First-principles data

## Si3N4, recoiling N atom, β-Si3N4 structure, on a threefold axis, bonded to 3 Si, 182-atom cell at 0 K, kicked about 3° off [-1010], 50° from pointing at a bonded neighbour, on a line that passes 1.3 Å from the Si atom 1.1 Å ahead
r2SCAN molecular dynamics results
maximum kinetic energy of any atom other than the PKA at a recoil energy of 24.8 eV: 7.2 eV

## AsGa [No. 216], lattice As atom given an initial recoil energy, bonded to 4 Ga, 144-atom cell at 0 K, kicked along [-0.2 -1 -0.57], 29° from pointing at a bonded neighbour, on a line that passes 1.2 Å from the Ga atom 2.1 Å ahead
r2SCAN molecular dynamics results
maximum kinetic energy of any atom other than the PKA at a recoil energy of 20.6 eV: 6.7 eV
maximum kinetic energy of any atom other than the PKA at a recoil energy of 22.6 eV: 7.3 eV
maximum kinetic energy of any atom other than the PKA at a recoil energy of 24.8 eV: 7.8 eV

## HfO$_{2}$, lattice O atom given an initial recoil energy, monoclinic baddeleyite structure, axes a < b < c, β = 99°, bonded to 4 Hf, 192-atom cell at 0 K, kicked along [0.99 -1 -0.94], 71° from pointing at a bonded neighbour, on a line that passes 0.1 Å from the O atom 3.6 Å ahead
r2SCAN molecular dynamics results
maximum kinetic energy of any atom other than the PKA at a recoil energy of 11.9 eV: 2.3 eV

## Al$_{2}$O$_{3}$, lattice O atom given an initial recoil energy, corundum structure, bonded to 4 Al, 190-atom cell at 0 K, kicked about 3° off the line of one of its bonds, away from that neighbour, 45° from pointing at a bonded neighbour, 60° from the c axis, on a line that passes 1.0 Å from the O atom 4.5 Å ahead
r2SCAN molecular dynamics results
maximum kinetic energy of any atom other than the PKA at a recoil energy of 35.7 eV: 2.4 eV

## Si [Fd-3m], recoiling Si atom, bonded to 4 Si, 144-atom cell at 0 K, kicked along [-1 0.19 0], 47° from pointing at a bonded neighbour, on a line that passes 1.5 Å from the Si atom 4.3 Å ahead
r2SCAN molecular dynamics results
maximum kinetic energy of any atom other than the PKA at a recoil energy of 22.6 eV: 3.7 eV
maximum kinetic energy of any atom other than the PKA at a recoil energy of 24.8 eV: 4.4 eV

## SiO2, recoiling O atom, α-quartz structure, bonded to 2 Si, 180-atom cell at 0 K, kicked about 3° off [11-20], 22° from pointing at a bonded neighbour, on a line that passes 0.3 Å from the O atom 4.9 Å ahead
r2SCAN molecular dynamics results
maximum kinetic energy of any atom other than the PKA at a recoil energy of 35.7 eV: 14.1 eV
maximum kinetic energy of any atom other than the PKA at a recoil energy of 39.1 eV: 15.3 eV
maximum kinetic energy of any atom other than the PKA at a recoil energy of 42.8 eV: 16.5 eV

## CSi [No. 186], lattice Si atom given an initial recoil energy, 4H polytype, on one of the polytype's inequivalent sites, bonded to 4 C, 192-atom cell at 0 K, kicked about 3° off the line of one of its bonds, towards that neighbour, 3° from pointing at a bonded neighbour, 109° from the c axis, on a line that passes 0.1 Å from the C atom 1.9 Å ahead
r2SCAN molecular dynamics results
maximum kinetic energy of any atom other than the PKA at a recoil energy of 11.9 eV: 5.4 eV
maximum kinetic energy of any atom other than the PKA at a recoil energy of 14.3 eV: 6.9 eV
maximum kinetic energy of any atom other than the PKA at a recoil energy of 17.2 eV: 8.7 eV
maximum kinetic energy of any atom other than the PKA at a recoil energy of 20.6 eV: 10.9 eV
maximum kinetic energy of any atom other than the PKA at a recoil energy of 22.6 eV: 12.3 eV
maximum kinetic energy of any atom other than the PKA at a recoil energy of 24.8 eV: 13.8 eV

## AlN [No. 186], lattice Al atom given an initial recoil energy, wurtzite structure, bonded to 4 N, 192-atom cell at 0 K, kicked along [-0.51 0.89 -0.38 -1], 42° from pointing at a bonded neighbour, on a line that passes 0.5 Å from the N atom 4.3 Å ahead
r2SCAN molecular dynamics results
maximum kinetic energy of any atom other than the PKA at a recoil energy of 11.9 eV: 1.5 eV
maximum kinetic energy of any atom other than the PKA at a recoil energy of 14.3 eV: 1.8 eV
maximum kinetic energy of any atom other than the PKA at a recoil energy of 17.2 eV: 2.1 eV
maximum kinetic energy of any atom other than the PKA at a recoil energy of 20.6 eV: 2.4 eV
maximum kinetic energy of any atom other than the PKA at a recoil energy of 24.8 eV: 2.9 eV
maximum kinetic energy of any atom other than the PKA at a recoil energy of 29.7 eV: 3.5 eV